According to rev-vdW-DF2//r2SCAN+rVV10, ClF3/Ge(100)-p(2×2), clean surface with buckled dimers (coverage 0.78 per nm², reacted: split into Cl (on Ge) and 3 × F (on Ge), 3 Cl-F bonds opened) (remark: the same calculation in r2SCAN+rVV10 missed its lab check) has a reactive adsorption energy from the gas (negative if exothermic) of -10.12 eV.
At the r2SCAN+rVV10 level, H2S on GaAs(110) with OH on all top Ga sites and H on all top As sites, one per site (coverage 0.74 per nm², reacted: split into SH (on Ga) and H (on O), 1 S-H bond opened) (remark: not checked against measurements; the surface is metastable, as it has a lower form; other products may be lower) shows a reactive adsorption energy from the gas (negative if exothermic) of -0.65 eV.
According to rev-vdW-DF2, MoCl5 adsorbed on Ru(0001), with a quarter layer of O in hcp hollows (2×2) (coverage 0.99 per nm², reacted: split into MoCl4 (on Ru) and Cl (on Ru), 1 Mo-Cl bond opened) (remark: not checked against measurements; other products may be lower) has a reactive adsorption energy from the gas (negative if exothermic) of -4.65 eV.
According to rev-vdW-DF2, AlHMe2 adsorbed on bare Mo(110) (coverage 0.89 per nm², reacted: split into AlCH3 (on Mo), H (on Mo) and CH3 (on Mo), 1 Al-H and 1 Al-C bonds opened) (remark: the same calculation in r2SCAN+rVV10 missed its lab check; counts from the monomer, though the vapour can be largely dimers; other products may be lower) has a reactive adsorption energy from the gas (negative if exothermic) of -3.37 eV.
At the RPBE-D3//r2SCAN+rVV10 level, MeSH adsorbed on hydroxylated monoclinic ZrO2(-111), with 4.5 bridging OH per nm² (coverage 0.75 per nm², reacted: split into CH3S (on Zr) and H (on O), 1 S-H bond opened) (remark: not checked against measurements; other products may be lower) shows a reactive adsorption energy from the gas (negative if exothermic) of -0.91 eV.
According to HSE06-D3//r2SCAN+rVV10, NF3 adsorbed on the hydroxylated anatase TiO2 (001) surface (4.7 terminal OH nm⁻²) (coverage 0.78 per nm², reacted: split into NO (with O from the surface, unbound) and 3 × F (on Ti), 3 F-N bonds opened) (remark: not checked against measurements; the real surface's reconstruction is left out; other products may be lower) has a reactive adsorption energy from the gas (negative if exothermic) of -4.13 eV.
At the rev-vdW-DF2//r2SCAN+rVV10 level, F2 on the 2×1 Si(100) surface, each dimer half OH- and half H-terminated, with the OH ends all on one side of the row (coverage 0.85 per nm², reacted: split into 2 × F (on Si), 1 F-F bond opened) (remark: not checked against measurements) shows a reactive adsorption energy from the gas (negative if exothermic) of -7.74 eV.
At the rev-vdW-DF2//r2SCAN+rVV10 level, GaMe adsorbed on α-cristobalite SiO2(101) with 4.9 single silanols per nm² (coverage 0.61 per nm², reacted: split into GaOH (with OH from the surface, unbound) and CH3 (on Si), 1 Ga-C bond opened) (remark: the same calculation in r2SCAN+rVV10 missed its lab check; other products may be lower) shows a reactive adsorption energy from the gas (negative if exothermic) of -1.11 eV.
At the r2SCAN+rVV10 level, TiN(111) with 1 ML NH on the next N sites and adsorbed Br2 (coverage 1.08 per nm², reacted: split into Br (on Ti) and Br (unbound), 1 Br-Br bond opened) (remark: not checked against measurements; an idealized termination) shows a reactive adsorption energy from the gas (negative if exothermic) of -2.63 eV.
According to r2SCAN+rVV10, H2S on the bare iridium (111) surface (coverage 0.98 per nm², reacted: split into S (on Ir) and 2 × H (on Ir), 2 S-H bonds opened) (remark: this method missed its lab check; other products may be lower) has a reactive adsorption energy from the gas (negative if exothermic) of -3.14 eV.
At the HSE06-D3//r2SCAN+rVV10 level, Me3Ga on the clean (110) face of In0.5Ga0.5As (coverage 0.69 per nm², reacted: split into GaC2H6 (on As) and CH3 (on Ga), 1 Ga-C bond opened) (remark: the same calculation in r2SCAN+rVV10 missed its lab check; the alloy is an ordered stand-in; other products may be lower) shows a reactive adsorption energy from the gas (negative if exothermic) of -1.63 eV.
According to RPBE-D3//r2SCAN+rVV10, TiCl4 on pristine rutile-type SnO2(110) (coverage 0.78 per nm², reacted: split into TiCl3 (on O and Sn) and Cl (on Sn), 1 Ti-Cl bond opened) (remark: not checked against measurements; depends on the slab's thickness; other products may be lower) has a reactive adsorption energy from the gas (negative if exothermic) of -2.79 eV.
According to RPBE-D3//r2SCAN+rVV10, SiCl4 adsorbed on bare zinc-blende ZnS(110) (coverage 0.82 per nm², reacted: split into SiCl3 (on S and Zn) and Cl (on Zn), 1 Si-Cl bond opened) (remark: the same calculation in r2SCAN+rVV10 missed its lab check; other products may be lower) has a reactive adsorption energy from the gas (negative if exothermic) of -0.44 eV.
According to r2SCAN+rVV10, SiH2I2 adsorbed on bare Co(0001) (coverage 1.19 per nm², reacted: split into SiH (on Co), H (on Co) and 2 × I (on Co), 1 Si-H and 2 I-Si bonds opened) (remark: this method missed its lab check; other products may be lower) has a reactive adsorption energy from the gas (negative if exothermic) of -4.36 eV.
At the rev-vdW-DF2//r2SCAN+rVV10 level, AlMe3 adsorbed on chlorinated α-Al2O3(0001), with 5.1 terminal Cl and 5.1 bridging OH per nm² (coverage 0.73 per nm², reacted: split into AlC2H6Cl (with Cl from the surface, on Cl) and CH3 (on Al), 1 Al-C bond opened) (remark: not checked against measurements; counts from the monomer, though the vapour can be largely dimers; other products may be lower) shows a reactive adsorption energy from the gas (negative if exothermic) of -0.84 eV.
According to r2SCAN+rVV10, CF2 on aminated m-HfO2(001) (3.8 bridging NH2 and 3.8 bridging OH per nm²) (coverage 0.95 per nm², reacted: CHF2 (with H from the surface, on N)) (remark: not checked against measurements; the surface is metastable, as it has a lower form; other products may be lower) has a reactive adsorption energy from the gas (negative if exothermic) of -2.89 eV.
According to HSE06-D3//r2SCAN+rVV10, HCl on an amorphous Si2N2O substrate functionalized with NH2 (1.7/nm²), OH (3.4/nm²) and NH (3.4/nm²) (coverage 0.85 per nm², reacted: split into Cl (unbound) and H (on N), 1 Cl-H bond opened) (remark: not checked against measurements; one small patch, and a learned potential made the glass; the surface is metastable, as it has a lower form; other products may be lower) has a reactive adsorption energy from the gas (negative if exothermic) of -1.05 eV.
At the RPBE-D3//r2SCAN+rVV10 level, ZrCp(NMe2)3 adsorbed on bare amorphous InGaZnO4 (coverage 0.86 per nm², reacted: split into ZrC9H17N2 (on O and Zn) and C2H6N (on Ga), 1 Zr-N bond opened) (remark: not checked against measurements; one small patch, and a learned potential made the glass; other products may be lower) shows a reactive adsorption energy from the gas (negative if exothermic) of -3.44 eV.
At the rev-vdW-DF2 level, SiMe3(OEt) adsorbed on bare θ-TaN(0001), ending in Ta (coverage 1.12 per nm², reacted: split into SiC4H11O (on Ta), CH2 (on Ta) and H (on Ta), 1 Si-C and 1 C-H bonds opened) (remark: the same calculation in r2SCAN+rVV10 missed its lab check; the surface is metastable, as it has a lower form; other products may be lower) shows a reactive adsorption energy from the gas (negative if exothermic) of -4.25 eV.
According to HSE06-D3//r2SCAN+rVV10, Cl2 adsorbed on bare GaN(10-10) (coverage 1.01 per nm², reacted: split into Cl (on N) and Cl (on Ga), 1 Cl-Cl bond opened) (remark: not checked against measurements; other products may be lower) has a reactive adsorption energy from the gas (negative if exothermic) of -3.27 eV.
At the rev-vdW-DF2 level, COS on the bare copper (111) surface (coverage 1.14 per nm², reacted: split into CO (on Cu) and S (on Cu), 1 S-C bond opened) (remark: the same calculation in r2SCAN+rVV10 missed its lab check; other products may be lower) shows a reactive adsorption energy from the gas (negative if exothermic) of -1.60 eV.
According to RPBE-D3//r2SCAN+rVV10, atomic O on the β-Si3N4(0001) surface carrying 6.0 NH2 and 6.0 NH per nm² (coverage 0.67 per nm², reacted: NOH2 (with NH2 from the surface, on Si)) (remark: not checked against measurements; other products may be lower) has a reactive adsorption energy from the gas (negative if exothermic) of -3.11 eV.
At the rev-vdW-DF2 level, trimethylaluminum (TMA) adsorbed on clean Ni(111) (coverage 1.20 per nm², reacted: split into AlCH3 (on Ni) and 2 × CH3 (on Ni), 2 Al-C bonds opened) (remark: the same calculation in r2SCAN+rVV10 missed its lab check; counts from the monomer, though the vapour can be largely dimers; other products may be lower) shows a reactive adsorption energy from the gas (negative if exothermic) of -2.24 eV.
At the r2SCAN+rVV10 level, H2S adsorbed on bare β-Mo2N(001) (coverage 0.69 per nm², reacted: split into S (on Mo) and 2 × H (on Mo), 2 S-H bonds opened) (remark: this method missed its lab check; the surface is metastable, as it has a lower form; other products may be lower) shows a reactive adsorption energy from the gas (negative if exothermic) of -3.87 eV.